Simulation summary

Calculations on tetraisopropoxohafnium adsorbed on a full inhibitor layer of (dimethylamino)trimethylsilane (bound by SiMe3(NMe2) + H* → SiC3H9* + C2H7N; 2.8 per nm²), less one molecule per cell, on a-SiO2 with a surface OH coverage of 4.1 per nm² (1.45 nm² supercell) with rev-vdW-DF2//r2SCAN+rVV10 (remark: not checked against measurements; crowded by its periodic images; one patch of a glass that a learned potential made; the slab has a lower form) yield a molecular adsorption energy (negative if bound) of -0.80 eV. With LAK on r2SCAN geometries, we obtain for a Zn atom (bonded to 4 O; 3.37 Å from the defect) at an O vacancy holding one H (charge +1; as H on metal; the missing O was bonded to 1 In, 1 Ga and 1 Zn; nearest metals Ga at 1.8 Å, In at 2.1 Å, Zn at 2.5 Å, Ga at 2.8 Å and Zn at 3.4 Å) in a-In–Ga–Zn–O with cation ratio In:Ga:Zn = 1:2:1 (remark: such values missed their lab check; a learned potential made the glass) a QCC C_Q for Zn-67 of -22.1 MHz. With optB88-vdW//rev-vdW-DF2, we obtain for the step from cyclo[C(CH(CH3)2)CHCHC(CH3)(O)CHCH]* and O* (initial state) to cyclo[C(CH(CH3)2)CHCC(CH3)(O)CHCH]* and OH* (final state) on the Ru(10-15) facet (remark: the same calculation in rev-vdW-DF2 missed its lab check; a much lower path may exist) an activation energy E_a (reference: reactants adsorbed separately) of 1.84 eV. Calculations on a regular Si-Si bond with added H (charge +1; 1.9 Å into the Si from the interface; nearest its centre are H at 0.3 Å, Si at 1.6 Å and Si at 1.6 Å) in a stack of SiO2 on (001) silicon (model 2) with PBEsol on HSE06 geometries (remark: atoms' shifts narrowly missed their lab check; one small model of the interface) yield an initial-state contribution to the defect-induced Si 2p binding-energy shift ΔE_B, averaged over 2 atoms at a distance of 1.6 Å from the defect center of 0.99 eV, an initial-state contribution to the defect-induced O 1s binding-energy shift ΔE_B, averaged over 2 atoms at a distance of 2.5 Å from the defect center of 0.83 eV, a change in initial-state O 1s binding energy caused by the defect at one atom 2.8 Å from its centre of 0.62 eV, a change in initial-state Si 2p binding energy caused by the defect at one atom 2.8 Å from its centre of 0.49 eV, a change in initial-state Si 2p binding energy caused by the defect at one atom 3.1 Å from its centre of 0.45 eV and a change in initial-state O 1s binding energy caused by the defect at one atom 3.2 Å from its centre of 0.46 eV. With r2SCAN+rVV10, we obtain for an unsupported 5-cation-layer ZrO2 (-111) slab cleaved from the monoclinic P21/c phase (biaxially strained by +3%, no adsorbates) (remark: not checked against measurements) a mean Bader charge of the cations in cation layer 1, counted inward from the surface and averaged over the two faces of 2.64 e, a mean Bader charge of the cations in cation layer 2, counted inward from the surface and averaged over the two faces of 2.68 e and a mean Bader charge of the cations in cation layer 3, counted inward from the surface and averaged over the two faces of 2.68 e. With PBEsol, we obtain for dual cation-doped m-Hf0.5Zr0.5O2 (P21/c) with La on 6.25% and Ge on 3.12% of cation sites and charge-compensating vacancies on 1.56% of O sites (no applied stress, one SQS realization with cell contents Zr15Hf14La2GeO63) (remark: not checked against measurements) an energy difference from the polar Pca2_1 phase, E − E(Pca2_1) of -30.6 meV per formula unit. Calculations on Cr on Ga's site in wurtzite GaN (space group P63mc) (charge 0, spin 3/2, about C1 symmetry, nucleus: Ga with 4 N at 1.94 to 1.95 Å, 3.21 Å from the atom with the most spin) with PBEsol on HSE06 geometries (remark: the isotropic part lacks core polarization) yield a ⁶⁹Ga isotropic hyperfine coupling of 50.5 MHz and a b(⁶⁹Ga) (axial hf term, A∥ = a + 2b) of 1.47 MHz. Calculations on the reaction SiMe3(NHSiMe3) → SiMe3* + NHSiMe3* (SiMe3(NHSiMe3) = hexamethyldisilazane) on clean TiN(100) (supercell area 1.16 nm², p_gas = 10 Pa) with transition-state theory on rev-vdW-DF2//r2SCAN+rVV10 (remark: this method missed its lab check on sticking probabilities; crowded by its periodic images; the product can fall back, so it assumes a further step that takes 1 s) yield a lg(r_net / s⁻¹) per site, competing pathways excluded, T = 150 °C of -10.8, a lg(r_net / s⁻¹) per site, competing pathways excluded, T = 250 °C of -9.7, a lg(r_net / s⁻¹) per site, competing pathways excluded, T = 350 °C of -10.0 and a lg(r_net / s⁻¹) per site, competing pathways excluded, T = 450 °C of -10.4.